Computed values

compound, system, theory, remark, ionization potential [eV]
iron chloride FeCl3, 2D slab, PBE, -, 7.30
GeBi2Te4, "sheet, +1.6% uniaxial strain in its plane, at right angles to a shortest lattice vector, other dimensions held", PW91, -, 5.09
SbP, sheet, r2SCAN, -, 4.09
AgBP2S6, "2D slab, +0.75% biaxial strain in its plane", PBE0@PBE, -, 6.86
molybdenum telluride MoTe2, 2D slab, r2SCAN, -, 5.03
PbHgSe2, "sheet, +0.75% biaxial strain in its plane", r2SCAN, doubtful, 6.22
GeSe, "2D slab, -1.5% biaxial strain in its plane", PBEsol, -, 4.01
GeGaSbSe4, 2D slab, PBEsol, -, 5.16
Sb2SeTe2, 2D slab, HSE06, doubtful, 5.88
BiSbSe3, "sheet, +2.4% biaxial strain in its plane", r2SCAN, doubtful, 5.99
GaAs, sheet, LDA, -, 5.40
HfSeTe, 2D slab, MS2, doubtful, 5.44
Sn2S3Se, 2D slab, PBE, doubtful, 6.30
HfSnS2Se2, "2D slab, +1% uniaxial strain in its plane, at right angles to a shortest lattice vector", MS2, doubtful, 6.26
ZrSSe, sheet, MS2, doubtful, 6.12
molybdenum sulfide MoS2, 2D slab, PBE, -, 5.94
Al2SeS, 2D slab, PBE+D3(BJ), -, 5.97
Hf2Sn2TeS3Se4, 2D slab, PBE, -, 5.85
indium sulfide InS, 2D slab, LDA, -, 6.59
SnSSe, "sheet, -1.6% biaxial strain in its plane", r²SCAN+rVV10, doubtful, 6.38
Bi3SbTe6, sheet, PW91, -, 5.22
GeS2, "sheet, +1.6% biaxial strain in its plane", HSE06, -, 6.57
zirconium tin sulfide ZrSn2S6, 2D slab, PBE, -, 6.65
Ga3TeSeS, "2D slab, +0.75% biaxial strain in its plane", PBE0@PBE, -, 6.43